Computed values

tetragonal WSi<sub>2</sub> in I4/mmm, (101) surface plane, 9.0 Å thick
functional: GGA-PBE
DOS near E<sub>F</sub> (about ±0.2 eV): 0.448 states/eV per atom

4H-SiC, (10-10) surface plane, 10.7 Å layer with hydrogen surface passivation
functional: GGA-PBE
nucleus-to-nucleus film thickness excluding hydrogen atoms: 9.793 angstrom
minimum interatomic distance excluding H atoms: 1.882 angstrom

LiPd2Sn in Fm-3m
functional: GGA-PBEsol
DOS near E<sub>F</sub> (about ±0.4 eV): 0.414 states/eV per atom

MnFeP<sub>2</sub>Te<sub>6</sub>, 2D sheet
functional: GGA-PBEsol
remark: doubtful
computed VBM–CBM gap: 0.00 eV

rhombohedral Al<sub>4</sub>C<sub>3</sub>, neutral C on the Al site (CAl) (4-fold site), -1.5% biaxial (0001) strain, 28-atom supercell, C-rich conditions
functional: GGA-PBEsol
formation energy E<sub>f</sub>: 5.23 eV

AgCu2 in P-3m1, (10-10) surface, 9.3 Å film
functional: GGA-PBEsol
remark: doubtful: the k-mesh, or the interpolation on it, may be too coarse
DOS near E<sub>F</sub> (about ±0.2 eV): 0.329 states/eV per atom

Ru2Pt2NiAl5 in P4mm, (110) surface, 4.4 Å film
functional: GGA-PBE
γ<sub>surf</sub>: 1.68 J/m^2

Ca<sub>2</sub>MgPdZn in Imm2
functional: PET-MAD-S 1.6 (machine-learned potential)
bulk modulus B: 42 GPa